Calculated properties

With HSE06, we obtain for a neutral Ge-on-Si antisite (site 4 of 5) in SiGe (Cm) (30-atom cell) a computed largest gap near EF of 1.212 eV and a computed gap between the highest occupied and lowest unoccupied levels of 1.212 eV. As measured, Si0.5Ge0.5 (alloy, amorphous) has an optical gap of 1.43 eV (film, hydrogenated a-Si,Ge:H, about 50 at.% Ge, magnetron sputtered, Tauc plot).
With HSE06, we obtain for olivine LiFeAsO4 (Pnma) (remark: not the ground state) a max. atomic spin moment ms of 3.705 Bohr magnetons.
With PBEsol, we obtain for BaSr3Sn4O12 (Im-3m) a computed E_gap of 1.15 eV.
Calculations on a (100) film of PtGe2 (about 12 Å thick) with PBE yield an electron work function of 4.73 eV.
With SCC-DFTB+LJ (tight binding), we obtain for the (110) surface of C (Fd-3m) (5.0 Å film, hydrogen-capped) a computed E_gap of 7.95 eV. As measured, bulk C (diamond, Fd-3m) has a band gap of 5.4 eV (298 K).
Calculations on InGaScAlO6 (Cm) with PBE yield an atomic volume of 12.3 Å^3/atom.
Calculations on a sheet of TiSnPtSe6 (Cm) (1 layer) with LDA yield an ionization potential (IP) of 5.48 eV.
With PBEsol, we obtain for the (010) surface of Li2Ga2Se3S (Cm) (7.9 Å film) a computed E_gap of 1.37 eV.
Calculations on a (11-20)-oriented LuYO3 surface (P3m1) (film 7.2 angstroms in thickness) with PBE yield a computed E_gap of 2.72 eV.
Calculations on NaH (Fm-3m) with PBEsol yield a VRH shear modulus G of 20.80 GPa, an E_Hill of 48.76 GPa, an elastic constant C11 of 49.41 GPa, an elastic constant C12 of 12.49 GPa and an elastic constant C44 of 22.52 GPa.
Calculations on a sheet of Sn2Ge2Te5Se3 with PBEsol (remark: doubtful) yield an electron work function of 5.03 eV.
With PW91, we obtain for a neutral Cu vacancy in Cu2InGaO4 (P-3m1) (32-atom cell) (remark: doubtful) a total spin moment per cell of 0.000 Bohr magnetons and a max. atomic spin moment ms of 0.000 Bohr magnetons.
With r²SCAN+rVV10, we obtain for SrAl2Si2 (P-3m1) a D(E) averaged from about 0.4 eV below to about 0.4 eV above EF of 0.106 states/eV per atom.
Calculations on a (11-20)-oriented TaNbCN surface (R3m) (film 4.7 angstroms in thickness) with PBE yield an electron work function of 4.11 eV.
With PBE, we obtain for a (11-20)-oriented 1H-CaAlSi surface (film 8.4 angstroms in thickness) a D(E) averaged from about 0.2 eV below to about 0.2 eV above EF of 0.526 states/eV per atom.
With RPBE, we obtain for La3TiAl2O9 (P-3m1) (remark: doubtful) a D(E) averaged from about 0.4 eV below to about 0.4 eV above EF of 0.275 states/eV per atom and an electron spin polarization in an energy window around EF of 65.22 %.